DFT results

monoclinic Sc₂VC₂ [C2/c] by DFT (r2SCAN) → interband part of Im ε(ω) at a photon energy of 3 eV 12, interband part of Im ε(ω) at a photon energy of 5 eV 10
TaIr4Al5 [P4/mmm] by DFT (r2SCAN) → interband part of Im ε(ω) at a photon energy of 0.5 eV 52, interband part of Im ε(ω) at a photon energy of 0.75 eV 33, interband part of Im ε(ω) at a photon energy of 1 eV 26, interband part of Im ε(ω) at a photon energy of 1.25 eV 27, interband part of Im ε(ω) at a photon energy of 1.5 eV 28, interband part of Im ε(ω) at a photon energy of 2 eV 19
YAuZnGa2 [I-4m2] by DFT (r2SCAN) → interband part of Im ε(ω) at a photon energy of 3 eV 15, interband part of Im ε(ω) at a photon energy of 5 eV 8.1
monoclinic Ba₂Ga₄Al [P2₁/m] by DFT (r2SCAN) → interband part of Im ε(ω) at a photon energy of 3 eV 14, interband part of Im ε(ω) at a photon energy of 5 eV 4.9
monoclinic Y₄RhSeS₂ [P2/m] by DFT (r2SCAN) → interband part of Im ε(ω) at a photon energy of 3 eV 6.7, interband part of Im ε(ω) at a photon energy of 5 eV 7.9
hexagonal Fr₃P [P6₃/mmc] by r2SCAN+rVV10 → interband part of Im ε(ω) at a photon energy of 3 eV 6.5, interband part of Im ε(ω) at a photon energy of 5 eV 2.6
HfZr2IrAu2In3 [Amm2] by DFT (r2SCAN) → interband part of Im ε(ω) at a photon energy of 0.5 eV 46, interband part of Im ε(ω) at a photon energy of 0.75 eV 38, interband part of Im ε(ω) at a photon energy of 1 eV 26, interband part of Im ε(ω) at a photon energy of 1.25 eV 24, interband part of Im ε(ω) at a photon energy of 1.5 eV 24, interband part of Im ε(ω) at a photon energy of 2 eV 26
monoclinic Zr₄Pd₃Pt [Pm] by DFT (r2SCAN) → interband part of Im ε(ω) at a photon energy of 3 eV 10, interband part of Im ε(ω) at a photon energy of 5 eV 10
rhombohedral Pd₆Zn [R3̄m] by DFT (r2SCAN) → interband part of Im ε(ω) at a photon energy of 0.5 eV 131, interband part of Im ε(ω) at a photon energy of 0.75 eV 50, interband part of Im ε(ω) at a photon energy of 1 eV 38, interband part of Im ε(ω) at a photon energy of 1.25 eV 31, interband part of Im ε(ω) at a photon energy of 1.5 eV 23, interband part of Im ε(ω) at a photon energy of 2 eV 17
tetragonal MgIn₅Ga₂ [I4/mmm] by DFT (r2SCAN) → interband part of Im ε(ω) at a photon energy of 3 eV 4.2, interband part of Im ε(ω) at a photon energy of 5 eV 1.2
tetragonal Li₂LaTa₂O₇ [I4/mmm] by DFT (r2SCAN) → interband part of Im ε(ω) at a photon energy of 0.5 eV 0.66, interband part of Im ε(ω) at a photon energy of 0.75 eV 6.4, interband part of Im ε(ω) at a photon energy of 1 eV 3.5, interband part of Im ε(ω) at a photon energy of 1.25 eV 2.6, interband part of Im ε(ω) at a photon energy of 1.5 eV 2.2, interband part of Im ε(ω) at a photon energy of 2 eV 0.53
YPdZn [Pnma] by DFT (r2SCAN) → interband part of Im ε(ω) at a photon energy of 3 eV 8.8, interband part of Im ε(ω) at a photon energy of 5 eV 5.5
orthorhombic La₂Ag₅Zn₅ [Pmmm] by DFT (r2SCAN) → interband part of Im ε(ω) at a photon energy of 3 eV 7.5, interband part of Im ε(ω) at a photon energy of 5 eV 6.1
tetragonal Ni₂Cu [I4/mmm] by DFT (r2SCAN) → interband part of Im ε(ω) at a photon energy of 3 eV 11, interband part of Im ε(ω) at a photon energy of 5 eV 4.0
La2SnSe [Cmcm] by r2SCAN+rVV10 → interband part of Im ε(ω) at a photon energy of 0.5 eV 40, interband part of Im ε(ω) at a photon energy of 0.75 eV 26, interband part of Im ε(ω) at a photon energy of 1 eV 23, interband part of Im ε(ω) at a photon energy of 1.25 eV 13, interband part of Im ε(ω) at a photon energy of 1.5 eV 11, interband part of Im ε(ω) at a photon energy of 2 eV 9.2
rhombohedral Sc₂NTe [R3̄m] by DFT (r2SCAN) → interband part of Im ε(ω) at a photon energy of 3 eV 9.5, interband part of Im ε(ω) at a photon energy of 5 eV 8.6
rhombohedral Sc₄PdInAl₂ [R3̄m] by DFT (r2SCAN) → interband part of Im ε(ω) at a photon energy of 0.5 eV 36, interband part of Im ε(ω) at a photon energy of 0.75 eV 30, interband part of Im ε(ω) at a photon energy of 1 eV 29, interband part of Im ε(ω) at a photon energy of 1.25 eV 23, interband part of Im ε(ω) at a photon energy of 1.5 eV 22, interband part of Im ε(ω) at a photon energy of 2 eV 17
tetragonal CeGa₆ [P4/nbm] by DFT (r2SCAN) → interband part of Im ε(ω) at a photon energy of 0.5 eV 56, interband part of Im ε(ω) at a photon energy of 0.75 eV 52, interband part of Im ε(ω) at a photon energy of 1 eV 45, interband part of Im ε(ω) at a photon energy of 1.25 eV 39, interband part of Im ε(ω) at a photon energy of 1.5 eV 34, interband part of Im ε(ω) at a photon energy of 2 eV 31
tetragonal La₂Ni₄GaSb₃ [P4̄m2] by DFT (r2SCAN) → interband part of Im ε(ω) at a photon energy of 0.5 eV 45, interband part of Im ε(ω) at a photon energy of 0.75 eV 30, interband part of Im ε(ω) at a photon energy of 1 eV 19, interband part of Im ε(ω) at a photon energy of 1.25 eV 17, interband part of Im ε(ω) at a photon energy of 1.5 eV 15, interband part of Im ε(ω) at a photon energy of 2 eV 15
monoclinic YMgAg₆ [C2/m] by DFT (r2SCAN) → interband part of Im ε(ω) at a photon energy of 0.5 eV 72, interband part of Im ε(ω) at a photon energy of 0.75 eV 41, interband part of Im ε(ω) at a photon energy of 1 eV 42, interband part of Im ε(ω) at a photon energy of 1.25 eV 37, interband part of Im ε(ω) at a photon energy of 1.5 eV 21, interband part of Im ε(ω) at a photon energy of 2 eV 14
tetragonal MgZrSb [I4/mmm] by DFT (r2SCAN) → interband part of Im ε(ω) at a photon energy of 0.5 eV 17, interband part of Im ε(ω) at a photon energy of 0.75 eV 4.5, interband part of Im ε(ω) at a photon energy of 1 eV 2.9, interband part of Im ε(ω) at a photon energy of 1.25 eV 5.4, interband part of Im ε(ω) at a photon energy of 1.5 eV 8.9, interband part of Im ε(ω) at a photon energy of 2 eV 6.3
rhombohedral ordered ScMg₁.₅Zn₁.₅ [R3m] by DFT (r2SCAN) → interband part of Im ε(ω) at a photon energy of 3 eV 14, interband part of Im ε(ω) at a photon energy of 5 eV 7.2
cubic CaMg₂In [F4̄3m] by DFT (r2SCAN) → interband part of Im ε(ω) at a photon energy of 0.5 eV 0.00, interband part of Im ε(ω) at a photon energy of 0.75 eV 3.5, interband part of Im ε(ω) at a photon energy of 1 eV 21, interband part of Im ε(ω) at a photon energy of 1.25 eV 39, interband part of Im ε(ω) at a photon energy of 1.5 eV 51, interband part of Im ε(ω) at a photon energy of 2 eV 26
orthorhombic K₃AgTe₄ [Immm] by r2SCAN+rVV10 → interband part of Im ε(ω) at a photon energy of 3 eV 1.0, interband part of Im ε(ω) at a photon energy of 5 eV 5.4
orthorhombic Au₃Si [Pmmn] by DFT (r2SCAN) → interband part of Im ε(ω) at a photon energy of 3 eV 11, interband part of Im ε(ω) at a photon energy of 5 eV 5.1
orthorhombic La₂Ag₂Au [Amm2] by DFT (r2SCAN) → interband part of Im ε(ω) at a photon energy of 0.5 eV 75, interband part of Im ε(ω) at a photon energy of 0.75 eV 61, interband part of Im ε(ω) at a photon energy of 1 eV 41, interband part of Im ε(ω) at a photon energy of 1.25 eV 30, interband part of Im ε(ω) at a photon energy of 1.5 eV 18, interband part of Im ε(ω) at a photon energy of 2 eV 9.2
monoclinic NbPt₂Se₃ [P2₁/m] by r2SCAN+rVV10 → interband part of Im ε(ω) at a photon energy of 0.5 eV 15, interband part of Im ε(ω) at a photon energy of 0.75 eV 16, interband part of Im ε(ω) at a photon energy of 1 eV 18, interband part of Im ε(ω) at a photon energy of 1.25 eV 14, interband part of Im ε(ω) at a photon energy of 1.5 eV 11, interband part of Im ε(ω) at a photon energy of 2 eV 12
orthorhombic BaMg₂Au₃ [Cmcm] by DFT (r2SCAN) → interband part of Im ε(ω) at a photon energy of 3 eV 6.7, interband part of Im ε(ω) at a photon energy of 5 eV 4.1
PaPt5 [F-43m] by DFT (r2SCAN) → interband part of Im ε(ω) at a photon energy of 0.5 eV 54, interband part of Im ε(ω) at a photon energy of 0.75 eV 36, interband part of Im ε(ω) at a photon energy of 1 eV 53, interband part of Im ε(ω) at a photon energy of 1.25 eV 54, interband part of Im ε(ω) at a photon energy of 1.5 eV 47, interband part of Im ε(ω) at a photon energy of 2 eV 37
NbZn13 [C2/m] by DFT (r2SCAN) → interband part of Im ε(ω) at a photon energy of 3 eV 26, interband part of Im ε(ω) at a photon energy of 5 eV 5.4
monoclinic LaAu₃Ge [Cm] by DFT (r2SCAN) → interband part of Im ε(ω) at a photon energy of 3 eV 8.3, interband part of Im ε(ω) at a photon energy of 5 eV 7.7
orthorhombic NbFeCo [Imma] by DFT (r2SCAN) → interband part of Im ε(ω) at a photon energy of 3 eV 22, interband part of Im ε(ω) at a photon energy of 5 eV 9.4